First-principles data

triclinic W₂(HPO₄)₃(PO₄) [P1, #1] | r²SCAN+U | mean electron mass: 2.90 m_e
monoclinic BiAuOS [P2₁, #4] | DFT-r2SCAN | mean electron mass: 0.62 m_e
monoclinic C₆H₆Br₃N [P2₁/m, #11] | r²SCAN+rVV10 | mean electron mass: 3.40 m_e
monoclinic C₄H₁₄F₄N₂Si [P2₁/c, #14] | r²SCAN+rVV10 | mean electron mass: 1.30 m_e
RbTl2MoF6 [P21/c] | r²SCAN+U | mean electron mass: 0.57 m_e
monoclinic Lu(SeO₃)F [P2₁/c, #14] | DFT-r2SCAN | mean electron mass: 1.60 m_e
monoclinic Mn₂(SO₄)(OH)₂ [C2/c, #15] | r²SCAN+U | mean electron mass: 0.50 m_e
triclinic C₂₀H₁₈Cl₄N₈Pd₂ [P1̄, #2] | r²SCAN+rVV10 | mean electron mass: 13.00 m_e